DFT-PBEsol predicts that ZrTiO<sub>4</sub> (C2, no. 5) (on the lattice of ZrSnO4) has a mean electron mass of 1.29 electron masses. DFT-PBE gives Mg<sub>3</sub>Zn<sub>2</sub>O<sub>5</sub> (C2/m, no. 12) (-1.6% biaxial strain in the (001) plane) a mean electron mass of 0.28 electron masses. DFT-PBEsol predicts that ScInSi<sub>2</sub>O<sub>7</sub> (C2, no. 5) has a mean electron mass of 0.52 electron masses. LAK predicts that Al<sub>2</sub>AsP (F-43m, no. 216) has a mean electron mass of 0.34 electron masses. SCAN gives LaLuO<sub>3</sub> (P3m1, no. 156) (remark: doubtful) a mean electron mass of 1.43 electron masses. DFT-PBEsol predicts that SrAl2TiO6 (I-42m) has a mean electron mass of 1.32 electron masses. DFT-PBEsol gives Cu<sub>2</sub>InAlO<sub>4</sub> (Imm2, no. 44) (-2% biaxial strain in the (100) plane) a mean electron mass of 0.59 electron masses. GLLB-SC predicts that a sheet of SnBiSbTe4 (+3% biaxial strain in its plane) has a mean electron mass of 0.13 electron masses. LAK gives Ge<sub>3</sub>Si<sub>3</sub>N<sub>8</sub> (P-6, no. 174) (-2% biaxial strain in the (0001) plane) a mean electron mass of 0.38 electron masses. DFT-PBEsol gives Ba2TiSnO6 (Amm2) (+2.4% uniaxial strain along [100]) a mean electron mass of 0.36 electron masses. DFT (LDA) predicts that CsNbWO<sub>6</sub> (Imma, no. 74) has a mean electron mass of 0.73 electron masses. PBE+D3 gives K<sub>2</sub>S<sub>3</sub> (Cmc2<sub>1</sub>, no. 36) a mean electron mass of 0.60 electron masses. DFT-PBEsol predicts that Hf<sub>2</sub>GeSiO<sub>8</sub> (I-4, no. 82) (+1.5% uniaxial strain along [100]) (remark: doubtful) has a mean electron mass of 1.21 electron masses. SCAN gives In<sub>5</sub>GaP<sub>6</sub> (P3m1, no. 156) (-0.75% uniaxial strain along [0001]) a mean electron mass of 0.11 electron masses. DFT-PBEsol gives Pb<sub>2</sub>TiSnO<sub>6</sub> (I4mm, no. 107) (+1.6% biaxial strain in the (001) plane, other dimensions held) a mean electron mass of 0.33 electron masses. DFT-PBEsol gives LaAlPAs (Pmm2) (remark: doubtful: the gap is so narrow that the bands may be inverted) a mean electron mass of 0.56 electron masses. DFT-PBE gives InGa3Al2As6 (C2) a mean electron mass of 0.04 electron masses. DFT (LDA) predicts that ScAlGa<sub>2</sub>O<sub>6</sub> (R3, no. 146) has a mean electron mass of 0.39 electron masses. DFT-PBE gives Ga<sub>5</sub>AlAs<sub>6</sub> (Cm, no. 8) a mean electron mass of 0.03 electron masses. DFT-PBE gives CaAl<sub>2</sub>TiO<sub>6</sub> (R32, no. 155) (remark: doubtful) a mean electron mass of 1.63 electron masses. DFT-PBEsol gives AlGe<sub>2</sub>TaO<sub>6</sub> (P4/mmm, no. 123) a mean electron mass of 0.24 electron masses. DFT-PBE gives BaSrZr<sub>2</sub>O<sub>6</sub> (Amm2, no. 38) a mean electron mass of 0.53 electron masses. rSCAN gives Ca2ScNbO6 (P4/mmm) (on the lattice of Sr2ScNbO6) (remark: doubtful) a mean electron mass of 0.45 electron masses. DFT-PBEsol gives ScInF6 (P-3m1, no. 164) (at the lattice parameters of YScF6) a mean electron mass of 0.58 electron masses.